Computed values

Q: What does binary-encounter-Bethe (BEB) theory on Hartree-Fock orbitals with an ωB97M-V threshold give for gaseous N2F4 (name: tetrafluorohydrazine) (remark: not checked against measurements)?
A: The total electron-impact ionization cross section at 200 eV is 6.26 Å², the total electron-impact ionization cross section at 500 eV is 4.25 Å² and the total electron-impact ionization cross section at 1000 eV is 2.74 Å².

Q: What does binary-encounter-Bethe (BEB) theory on Hartree-Fock orbitals with an ωB97M-V threshold give for gaseous SiHF2Cl (name: chlorodifluorosilane) (remark: not checked against measurements)?
A: The total electron-impact ionization cross section at 200 eV is 6.06 Å², the total electron-impact ionization cross section at 500 eV is 3.76 Å² and the total electron-impact ionization cross section at 1000 eV is 2.34 Å².

Q: What does binary-encounter-Bethe (BEB) theory on Hartree-Fock orbitals with an ωB97M-V threshold give for gaseous 2-C4F6 (name: hexafluoro-2-butyne) (remark: not checked against measurements)?
A: The total electron-impact ionization cross section at 200 eV is 10.0 Å², the total electron-impact ionization cross section at 500 eV is 6.70 Å² and the total electron-impact ionization cross section at 1000 eV is 4.29 Å².

Q: What does binary-encounter-Bethe (BEB) theory on Hartree-Fock orbitals with an ωB97M-V threshold give for gaseous PtF4 (name: platinum tetrafluoride) (remark: not checked against measurements; Hartree-Fock's electronic state may differ from DFT's)?
A: The total electron-impact ionization cross section at 200 eV is 7.07 Å², the total electron-impact ionization cross section at 500 eV is 4.80 Å² and the total electron-impact ionization cross section at 1000 eV is 3.09 Å².

Task: estimate the binary-encounter-Bethe (BEB) theory on Hartree-Fock orbitals with an ωB97M-V threshold result for gaseous CH3CF3 (name: 1,1,1-trifluoroethane) (remark: not checked against measurements).
Answer: total electron-impact ionization cross section at 200 eV 6.14 Å², total electron-impact ionization cross section at 500 eV 4.02 Å² and total electron-impact ionization cross section at 1000 eV 2.55 Å²

Q: What does binary-encounter-Bethe (BEB) theory on Hartree-Fock orbitals with an ωB97M-V threshold give for gaseous TaF5(NCMe) (name: (acetonitrile)pentafluorotantalum) (remark: not checked against measurements; its ionization threshold is unsure; Hartree-Fock's electronic state may differ from DFT's)?
A: The total electron-impact ionization cross section at 200 eV is 11.9 Å², the total electron-impact ionization cross section at 500 eV is 7.77 Å² and the total electron-impact ionization cross section at 1000 eV is 4.93 Å².

Task: estimate the binary-encounter-Bethe (BEB) theory on Hartree-Fock orbitals with an ωB97M-V threshold result for gaseous AsO2Cl (name: chlorodioxoarsenic) (remark: not checked against measurements).
Answer: total electron-impact ionization cross section at 200 eV 6.57 Å², total electron-impact ionization cross section at 500 eV 4.00 Å² and total electron-impact ionization cross section at 1000 eV 2.46 Å²

Task: estimate the binary-encounter-Bethe (BEB) theory on Hartree-Fock orbitals with an ωB97M-V threshold result for gaseous SnFCl3 (name: trichlorofluorotin) (remark: not checked against measurements).
Answer: total electron-impact ionization cross section at 200 eV 9.51 Å², total electron-impact ionization cross section at 500 eV 5.60 Å² and total electron-impact ionization cross section at 1000 eV 3.40 Å²

Q: What does binary-encounter-Bethe (BEB) theory on Hartree-Fock orbitals with an ωB97M-V threshold give for gaseous HfF3Cl (name: chlorotrifluorohafnium) (remark: not checked against measurements; Hartree-Fock's electronic state may differ from DFT's)?
A: The total electron-impact ionization cross section at 200 eV is 7.66 Å², the total electron-impact ionization cross section at 500 eV is 4.90 Å² and the total electron-impact ionization cross section at 1000 eV is 3.09 Å².

Task: estimate the binary-encounter-Bethe (BEB) theory on Hartree-Fock orbitals with an ωB97M-V threshold result for gaseous BCl(OH)2 (name: chlorodihydroxyborane) (remark: not checked against measurements).
Answer: total electron-impact ionization cross section at 200 eV 6.34 Å², total electron-impact ionization cross section at 500 eV 3.87 Å² and total electron-impact ionization cross section at 1000 eV 2.38 Å²

Task: estimate the binary-encounter-Bethe (BEB) theory on Hartree-Fock orbitals with an ωB97M-V threshold result for gaseous ReO3(OH) (name: hydroxotrioxorhenium) (remark: not checked against measurements; Hartree-Fock's electronic state may differ from DFT's).
Answer: total electron-impact ionization cross section at 200 eV 7.97 Å², total electron-impact ionization cross section at 500 eV 5.10 Å² and total electron-impact ionization cross section at 1000 eV 3.20 Å²

Task: estimate the binary-encounter-Bethe (BEB) theory on Hartree-Fock orbitals with an ωB97M-V threshold result for gaseous CF3NF2 (name: pentafluoromethylamine) (remark: not checked against measurements).
Answer: total electron-impact ionization cross section at 200 eV 6.96 Å², total electron-impact ionization cross section at 500 eV 4.77 Å² and total electron-impact ionization cross section at 1000 eV 3.08 Å²

Q: What does binary-encounter-Bethe (BEB) theory on Hartree-Fock orbitals with an ωB97M-V threshold give for gaseous SiF2Cl2 (name: dichlorodifluorosilane) (remark: not checked against measurements)?
A: The total electron-impact ionization cross section at 200 eV is 7.78 Å², the total electron-impact ionization cross section at 500 eV is 4.76 Å² and the total electron-impact ionization cross section at 1000 eV is 2.94 Å².

Task: estimate the binary-encounter-Bethe (BEB) theory on Hartree-Fock orbitals with an ωB97M-V threshold result for gaseous C5F12 (name: perfluoropentane) (remark: not checked against measurements; its ionization threshold is unsure).
Answer: total electron-impact ionization cross section at 200 eV 16.0 Å², total electron-impact ionization cross section at 500 eV 11.0 Å² and total electron-impact ionization cross section at 1000 eV 7.13 Å²

Task: estimate the binary-encounter-Bethe (BEB) theory on Hartree-Fock orbitals with an ωB97M-V threshold result for gaseous HfF2(OH)2 (name: difluorodihydroxohafnium) (remark: not checked against measurements; Hartree-Fock's electronic state may differ from DFT's).
Answer: total electron-impact ionization cross section at 200 eV 7.77 Å², total electron-impact ionization cross section at 500 eV 5.05 Å² and total electron-impact ionization cross section at 1000 eV 3.19 Å²

Q: What does binary-encounter-Bethe (BEB) theory on Hartree-Fock orbitals with an ωB97M-V threshold give for gaseous SF4 (name: sulfur tetrafluoride) (remark: not checked against measurements)?
A: The total electron-impact ionization cross section at 200 eV is 5.78 Å², the total electron-impact ionization cross section at 500 eV is 3.90 Å² and the total electron-impact ionization cross section at 1000 eV is 2.50 Å².